Calculations on an O atom (bonded to 2 Ga and 1 Zn; 2.65 Å from the defect) at an O vacancy (charge 0; the missing O was bonded to 2 In and 1 Ga; nearest metals Ga at 1.2 Å, In at 1.8 Å, In at 2.6 Å, Ga at 3.3 Å and Zn at 3.6 Å) in low-density a-InGaZnO₄ (ρ = 5.53 g/cm³) with r2SCAN (remark: not checked against measurements; a learned potential made the glass; with the core hole its sign may differ) yield an initial-state contribution to the O 1s binding energy shift from the average over O atoms in the defect-free film of -0.55 eV and an initial-state contribution to the O 1s binding energy shift, referenced to the same atom with no defect present of -0.29 eV.
Calculations on interstitial Si in alpha-quartz SiO2 (space group P3221) (net spin 0 μB at charge +2 and 1 μB at charge +1, in a metastable form at charge +2) with HSE06 (remark: such energies were too low in their lab check) yield a vertical luminescence energy for conduction-band electron capture, initial defect charge +2 of 1.63 eV, a vertical photoionisation energy for electron release from charge state +1 of 6.51 eV, a vertical emission energy for radiative capture of a hole by the defect in charge state +1 of 1.31 eV and a vertical hole photoionization energy of the defect in charge state +2 of 6.19 eV.